Al4 Ir1 Rh1 [#12] was studied in MACE-MPA-0 (machine-learned potential), where its K0 equals 175 GPa. Within SevenNet-l3i5 (machine-learned potential), Bi1 Co3 La3 [#176] is found to have a K0 of 52 GPa. Ge2 La1 Pd1 Si1 [#107] was studied in PET-OMAD-S (machine-learned potential), where its K0 equals 98 GPa. Within PET-MAD-S 1.6 (machine-learned potential), Cl4 K1 Rb1 [#2] is found to have a K0 of 13 GPa. Within EAM (force field), Cu4 Pt1 Ta1 [#216] is found to have a K0 of 183 GPa. Sc2In2TeSe3 [R3m] was studied in MACE-MPA-0 (machine-learned potential), where its K0 equals 30 GPa. Within HSE06, Sc4AlInN6 [Cmmm] is found to have a K0 of 215 GPa. Hg3 La2 Mg3 Pd6 Sr1 [#22] was studied in SevenNet-0 (machine-learned potential), where its K0 equals 72 GPa. Within rVV10, Fe1 Nb1 S5 [#11] is found to have a K0 of 44 GPa. Within PET-OMat-S+D3(BJ) (machine-learned potential), Be1 Mg5 S3 Te3 [#8] is found to have a K0 of 46 GPa. Fe1 Ni2 [#63] was studied in EAM (force field), where its K0 equals 254 GPa. Within r²SCAN, Al1 Au1 Se2 [#12] is found to have a K0 of 69 GPa.